First-principles data

PW91 run on ordered CrBr0.5Cl2.5, isolated sheet (remark: doubtful: the cell and its end members may not have kept one structure) finished: mixing enthalpy ΔH_mix with respect to CrCl3 and CrBr3 in the same 2D structure = 2.025 meV per atom
r²SCAN run on AlFe3, (110)-oriented slab, thickness ≈ 8 Å, Li substituted for the outermost Fe finished: magnetization M = 1.0 Bohr magnetons per atom
GGA-PBE run on Cd2AsCl(11-20) surface (space group P3m1), 4.5 Å thick finished: surface energy = 0.1 J m-2
GGA-PBE run on Co2GaAl2 (space group P3m1), (11-20) surface, 4.0 Å film finished: electron work function = 4.3 eV
GGA-PBE run on low-cristobalite GaPO4(110) surface, 4.8 Å thick finished: electron affinity χ = 3.5 eV
GGA-PBEsol run on rutile SnO2(110) surface (space group P4_2/mnm), 6.8 Å thick finished: surface energy = 1.0 J m-2
SCAN run on Mg3Sb2 (space group P-3m1), neutral Mg vacancy (6-fold site), antimony-rich, 45 atoms/cell (remark: doubtful: it includes the strain energy of another functional's geometry) finished: defect formation energy = 1.3 eV
r²SCAN run on BiSbTe2 (space group P3m1), neutral Te-on-Sb antisite (site 3 of 3), 36-atom cell, from the pure elements (remark: doubtful: it includes the strain energy of another functional's geometry) finished: defect formation energy = 0.1 eV
PBEsol+D3(BJ) run on LaSO(110) surface (space group Cmce), 8.1 Å thick finished: electron affinity χ = 1.6 eV
GGA-PBEsol run on In3ScY2N6 (space group C2) finished: a-axis lattice constant = 5.794 Å, lattice constant b = 9.857 Å, c-axis length = 5.793 Å, conventional-cell β = 110.0 °
GGA-PBEsol run on Mo3TaN4 (space group P-6m2), Bi-on-Ta substitution, 1 of 4 replaced finished: energy of substitution = 7.6 eV
PBE+D3(BJ) run on GaAlIn2O6 (space group Cm) finished: conduction-band effective mass = 0.23 mₑ